Computed values

DFT-r2SCAN run on monoclinic ordered AgTe₀.₅S₀.₅ in No. 4 finished: electron effective mass = 0.37 m0
DFT-r2SCAN run on EuGa3(BO3)4 in C2 finished: electron effective mass = 22.00 m0
r2SCAN+rVV10 run on rhombohedral Bi₂CdFr₄ in No. 166 finished: electron effective mass = 0.20 m0
r2SCAN+U run on NiReF6 in R-3 finished: electron effective mass = 9.10 m0
r2SCAN+rVV10 run on hexagonal GdRbSe₂ in No. 194 finished: electron effective mass = 0.67 m0
DFT-r2SCAN run on triclinic NaBaP₃O₉·3H₂O in No. 2 finished: electron effective mass = 0.54 m0
r2SCAN+U run on monoclinic FeMnO₈P₂ in No. 11 finished: electron effective mass = 2.00 m0
r2SCAN+U run on pyrochlore In₂Mn₂O₇ finished: electron effective mass = 0.40 m0
r2SCAN+rVV10 run on orthorhombic boron thiophosphate (BPS₄) in No. 16 finished: electron effective mass = 3.00 m0
r2SCAN+rVV10 run on triclinic C₃₀H₂₂N₄O₈ in No. 2 finished: electron effective mass = 17.00 m0
DFT-r2SCAN run on hexagonal GaInS₃ in No. 169 finished: electron effective mass = 0.27 m0
r2SCAN+rVV10 run on monoclinic Cs₂MoO₂S₂ in No. 14 finished: electron effective mass = 4.00 m0